Calculated properties

| Crystal | Space group | Case | Functional | Remark | Total magnetization of the cell [Bohr magnetons] | max. atomic spin moment ms [Bohr magnetons] |
|---|---|---|---|---|---|---|
| trigonal ordered CdS₀.₃₇₅Se₀.₆₂₅ | P3m1, no. 156 | neutral cadmium vacancy (site 5 of 8), 48-atom cell | LDA | doubtful | 0.373 | 0.130 |